Within DD-RSH-CAM, a Ce-on-Hf substitution (Ce_Hf) in HfZrO4 (space group #2) (ordered alloy) is found to have a nearest-neighbour distance d_NN of Ce (neighbour: O), charge 0 of 2.14 angstrom, a distance of the Ce atom from the lattice site, charge 0 of 0.06 angstrom, a nearest-neighbour distance d_NN of Ce (neighbour: O), charge -1 of 2.22 angstrom and a distance of the Ce atom from the lattice site, charge -1 of 0.10 angstrom.
Within HSE06, a Ce-on-Ba substitution (Ce_Ba) in tetragonal BaTiO3 (space group #99) (remark: the perfect host is probably unstable at 0 K) is found to have a nearest-neighbour distance d_NN of Ce (neighbour: O), charge +2 of 2.18 angstrom, a distance of the Ce atom from the lattice site, charge +2 of 0.59 angstrom, a nearest-neighbour distance d_NN of Ce (neighbour: O), charge +1 of 2.48 angstrom and a distance of the Ce atom from the lattice site, charge +1 of 0.25 angstrom.